r²SCAN + T-matrix and Boltzmann transport run on 4H-silicon carbide (space group P6_3mc, #186), germanium substituting for carbon, 4H phase, 1×10²⁰ defects/cm³ on C h sites, +2 charge state, spin moment 2 μB each, excluding scattering by free carriers (remark: this method missed its lab check on dopants that give free carriers; the defect's scattering is probably a little low; leaves out scattering by the defect's spin or reorientation; rough, as its electronic state depends on the k-points; the force constants are rough; sensitive to a small gap between the defect's levels) finished: phonon thermal conductivity normal to the c-axis at room temperature = 138 W/m·K, κph(300 K) along c = 123 W/m·K
HSE06 (partly with r²SCAN force constants) + T-matrix and Boltzmann transport run on zinc-blende InP (space group F-43m), Nb on In's site, neutral, 2 unpaired electrons (remark: the same calculation in r2SCAN missed its lab check; leaves out scattering by the defect's spin or reorientation; from a small supercell, whose images affect the defect strongly) finished: lattice contribution to the thermal conductivity at room temperature with 1 × 10¹⁷ defects per cm³ = 71.7 W/m·K, lattice thermal conductivity at room temperature for a defect concentration of 1 × 10¹⁸ cm⁻³ = 71.1 W/m·K, κL at room temperature with 1 × 10¹⁹ defects/cm³ = 66.3 W/m·K, phonon thermal conductivity at room temperature and a defect density of 1 × 10²⁰ cm⁻³ = 44.5 W/m·K, kL (300 K, defect conc. 1e21 cm⁻³) = 19.6 W/m·K
PBEsol (partly with r²SCAN force constants) + T-matrix and Boltzmann transport run on ZnInGaO4 (space group R3m), Nb on Zn's site, ordered model, charge +3, no free-carrier scattering, 1e20 defects/cm³ (remark: the same calculation in r2SCAN missed its lab check on dopants that give free carriers; the defect's scattering is probably a little low; the real, disordered material conducts heat much less well) finished: phonon thermal conductivity normal to the c-axis at room temperature = 18.7 W/m·K, κph(300 K) along c = 13.8 W/m·K
PBEsol (partly with r²SCAN force constants) + T-matrix and Boltzmann transport run on zinc blende GeSi, lanthanum substituting for germanium, ordered model, q = -1, La relaxed off-site, interstitial–vacancy-like geometry, without phonon–carrier scattering, n_def = 1×10²⁰ cm⁻³ (remark: the same calculation in r2SCAN missed its lab check on dopants that give free carriers; from a small supercell, whose images affect the defect strongly; the real, disordered material conducts heat much less well; rough, as an atom is too loosely held to be harmonic) finished: κph at room temperature for a 20 nm phonon-boundary scattering length = 5.33 W/m·K, κph at room temperature for a 100 nm phonon-boundary scattering length = 8.25 W/m·K, κph at room temperature for a 1000 nm phonon-boundary scattering length = 11.0 W/m·K
r²SCAN + T-matrix and Boltzmann transport run on 3C-gallium(III) phosphide, hydrogen at an interstitial site, +1 charge state, excluding phonon scattering by free carriers (remark: this method missed its lab check on dopants that give free carriers; the defect's scattering is probably a little low; rough, as an atom is too loosely held to be harmonic) finished: lattice contribution to the thermal conductivity at room temperature with 1 × 10¹⁷ defects per cm³ = 103 W/m·K, lattice thermal conductivity at room temperature for a defect concentration of 1 × 10¹⁸ cm⁻³ = 94.4 W/m·K, κL at room temperature with 1 × 10¹⁹ defects/cm³ = 67.8 W/m·K, phonon thermal conductivity at room temperature and a defect density of 1 × 10²⁰ cm⁻³ = 35.5 W/m·K, kL (300 K, defect conc. 1e21 cm⁻³) = 14.0 W/m·K
PBEsol (partly with r²SCAN force constants) + T-matrix and Boltzmann transport run on wurtzite aluminum nitride, boron at an interstitial site, +1 charge state, excluding phonon scattering by free carriers, isotropic average (remark: the same calculation in r2SCAN missed its lab check on dopants that give free carriers; the defect's scattering is probably a little low) finished: lattice contribution to the thermal conductivity at room temperature with 1 × 10¹⁷ defects per cm³ = 312 W/m·K, lattice thermal conductivity at room temperature for a defect concentration of 1 × 10¹⁸ cm⁻³ = 305 W/m·K, κL at room temperature with 1 × 10¹⁹ defects/cm³ = 259 W/m·K, phonon thermal conductivity at room temperature and a defect density of 1 × 10²⁰ cm⁻³ = 142 W/m·K, kL (300 K, defect conc. 1e21 cm⁻³) = 52.3 W/m·K
PBEsol (partly with r²SCAN force constants) + T-matrix and Boltzmann transport run on B4 zinc(II) oxide, bismuth substituting for zinc, q = +1, defect density 1×10²⁰ cm⁻³, without phonon-carrier scattering (remark: the same calculation in r2SCAN missed its lab check on dopants that give free carriers; the defect's scattering is probably a little low) finished: phonon thermal conductivity normal to the c-axis at room temperature = 22.0 W/m·K, κph(300 K) along c = 25.3 W/m·K
PBEsol (partly with r²SCAN force constants) + T-matrix and Boltzmann transport run on beta-Si3N4 (space group P63/m), Sc on Si's site, charge -1, no free-carrier scattering, 1e20 defects/cm³, averaged over directions (remark: the same calculation in r2SCAN missed its lab check on dopants that give free carriers; the defect's scattering is probably a little low; this method makes the pure crystal's conductivity far too high) finished: κph at room temperature for a 20 nm phonon-boundary scattering length = 15.9 W/m·K, κph at room temperature for a 100 nm phonon-boundary scattering length = 28.2 W/m·K, κph at room temperature for a 1000 nm phonon-boundary scattering length = 45.0 W/m·K
PBEsol (partly with r²SCAN force constants) + T-matrix and Boltzmann transport run on c-silicon, substitutional hafnium, neutral charge state, relaxed off-site Hf configuration (remark: the same calculation in r2SCAN missed its lab check; rough, as it's largely extrapolated to long waves; from a small supercell, whose images affect the defect strongly) finished: kL (300 K, defect conc. 1e21 cm⁻³) = 11.7 W/m·K
r²SCAN + T-matrix and Boltzmann transport run on cubic boron arsenide, titanium substituting for boron, neutral charge state, 1 unpaired electron, off-site Ti, resembling a vacancy–interstitial pair (remark: this method missed its lab check; leaves out scattering by the defect's spin or reorientation; rough, as its electronic state depends on the k-points) finished: lattice contribution to the thermal conductivity at room temperature with 1 × 10¹⁷ defects per cm³ = 1380 W/m·K, lattice thermal conductivity at room temperature for a defect concentration of 1 × 10¹⁸ cm⁻³ = 947 W/m·K, κL at room temperature with 1 × 10¹⁹ defects/cm³ = 290 W/m·K, phonon thermal conductivity at room temperature and a defect density of 1 × 10²⁰ cm⁻³ = 81.2 W/m·K
r²SCAN + T-matrix and Boltzmann transport run on alpha-Ga2O3 (space group R-3c), Na on Ga's site, charge -2, no free-carrier scattering, 1e20 defects/cm³, averaged over directions (remark: this method missed its lab check on dopants that give free carriers; the defect's scattering is probably a little low) finished: lattice thermal conductivity at room temperature with defect scattering from force-constant changes only = 15.0 W/m·K
r²SCAN + T-matrix and Boltzmann transport run on rutile stannic oxide, iron substituting for tin, isotropic average, defect density 1e20 cm-3, +1 charge state, 3 unpaired spins, electron-phonon scattering not included (remark: this method missed its lab check on dopants that give free carriers; the defect's scattering is probably a little low; leaves out scattering by the defect's spin or reorientation; the change in the bonds probably reaches beyond the atoms calculated) finished: κph at room temperature for a 20 nm phonon-boundary scattering length = 10.4 W/m·K, κph at room temperature for a 100 nm phonon-boundary scattering length = 19.0 W/m·K, κph at room temperature for a 1000 nm phonon-boundary scattering length = 29.7 W/m·K
HSE06 (partly with r²SCAN force constants) + T-matrix and Boltzmann transport run on zinc-blende AlAs (space group F-43m), interstitial Mg, charge +2, no free-carrier scattering, 1e20 defects/cm³ (remark: the same calculation in r2SCAN missed its lab check on dopants that give free carriers; the defect's scattering is probably a little low) finished: lattice thermal conductivity at room temperature with defect scattering from force-constant changes only (defect mass neglected) = 53.9 W/m·K
PBEsol (partly with r²SCAN force constants) + T-matrix and Boltzmann transport run on wurtzite gallium(III) nitride (space group P6_3mc, #186), molybdenum substituting for gallium, defect charge +1, spin moment 2 μB, concentration 1·10²⁰ cm⁻³, neglecting scattering by free electrons and holes (remark: the same calculation in r2SCAN missed its lab check on dopants that give free carriers; the defect's scattering is probably a little low; leaves out scattering by the defect's spin or reorientation; from a small supercell, whose images affect the defect strongly) finished: phonon thermal conductivity normal to the c-axis at room temperature = 135 W/m·K, κph(300 K) along c = 120 W/m·K
PBEsol (partly with r²SCAN force constants) + T-matrix and Boltzmann transport run on zinc blende boron nitride, hydrogen substituting for nitrogen, q = -2, H relaxed into a vacancy–H_i-like complex, phonon–electron scattering omitted, n_def = 1 × 10^20 cm^-3 (remark: the same calculation in r2SCAN missed its lab check on dopants that give free carriers; the defect's scattering is probably a little low; from a small supercell, whose images affect the defect strongly; rough, as a distortion around the defect is nearly unstable) finished: lattice thermal conductivity at room temperature with defect scattering from force-constant changes only = 325 W/m·K
PBEsol (partly with r²SCAN force constants) + T-matrix and Boltzmann transport run on alpha-aluminium oxide (space group R-3c, #167), niobium substituting for aluminum, +2 charge state, 1 × 10²⁰ defects per cm³, excluding scattering by free carriers, isotropic average (remark: the same calculation in r2SCAN missed its lab check on dopants that give free carriers; the defect's scattering is probably a little low; may not be converged in the phonon mesh) finished: κph at room temperature for a 20 nm phonon-boundary scattering length = 10.1 W/m·K, κph at room temperature for a 100 nm phonon-boundary scattering length = 15.3 W/m·K, κph at room temperature for a 1000 nm phonon-boundary scattering length = 21.7 W/m·K
HSE06 (partly with r²SCAN force constants) + T-matrix and Boltzmann transport run on cubic gallium antimonide, boron substituting for gallium, with 1 × 10²⁰ cm⁻³ of charge-neutral defects (remark: the same calculation in r2SCAN missed its lab check) finished: κph at room temperature for a 20 nm phonon-boundary scattering length = 3.99 W/m·K, κph at room temperature for a 100 nm phonon-boundary scattering length = 8.58 W/m·K, κph at room temperature for a 1000 nm phonon-boundary scattering length = 17.8 W/m·K
r²SCAN + T-matrix and Boltzmann transport run on C (space group Fd-3m), interstitial W, neutral, 1e20 defects/cm³ (remark: this method missed its lab check) finished: lattice thermal conductivity at room temperature with defect scattering from force-constant changes only (defect mass neglected) = 737 W/m·K
r²SCAN + T-matrix and Boltzmann transport run on bixbyite indium sesquioxide, gallium substituting for indium, In(S6) site, charge q = 0, n_def = 1e20 cm⁻³ (remark: this method missed its lab check) finished: κph at room temperature for a 20 nm phonon-boundary scattering length = 3.71 W/m·K, κph at room temperature for a 100 nm phonon-boundary scattering length = 6.22 W/m·K, κph at room temperature for a 1000 nm phonon-boundary scattering length = 10.5 W/m·K
r²SCAN + T-matrix and Boltzmann transport run on diamond-cubic germanium (space group Fd-3m, #227), silicon at an interstitial site, charge state q = 0 (remark: this method missed its lab check) finished: lattice contribution to the thermal conductivity at room temperature with 1 × 10¹⁷ defects per cm³ = 60.2 W/m·K, lattice thermal conductivity at room temperature for a defect concentration of 1 × 10¹⁸ cm⁻³ = 59.0 W/m·K, κL at room temperature with 1 × 10¹⁹ defects/cm³ = 51.0 W/m·K, phonon thermal conductivity at room temperature and a defect density of 1 × 10²⁰ cm⁻³ = 29.9 W/m·K, kL (300 K, defect conc. 1e21 cm⁻³) = 11.2 W/m·K
r²SCAN + T-matrix and Boltzmann transport run on ZB indium(III) arsenide, lithium substituting for indium, q = -2, defect density 1×10²⁰ cm⁻³, without phonon-carrier scattering (remark: this method missed its lab check on dopants that give free carriers; the change in the bonds probably reaches beyond the atoms calculated; the host's gap nearly or wholly closes in this functional) finished: phonon thermal conductivity at room temperature with the defect's mass mismatch but unchanged force constants = 18.6 W/m·K
HSE06 (partly with r²SCAN force constants) + T-matrix and Boltzmann transport run on magnesia (space group Fm-3m, #225), silver substituting for magnesium, -1 charge state, excluding phonon scattering by free carriers (remark: the same calculation in r2SCAN missed its lab check on dopants that give free carriers; the defect's scattering is probably a little low) finished: lattice contribution to the thermal conductivity at room temperature with 1 × 10¹⁷ defects per cm³ = 54.8 W/m·K, lattice thermal conductivity at room temperature for a defect concentration of 1 × 10¹⁸ cm⁻³ = 54.5 W/m·K, κL at room temperature with 1 × 10¹⁹ defects/cm³ = 52.1 W/m·K, phonon thermal conductivity at room temperature and a defect density of 1 × 10²⁰ cm⁻³ = 40.5 W/m·K, kL (300 K, defect conc. 1e21 cm⁻³) = 17.8 W/m·K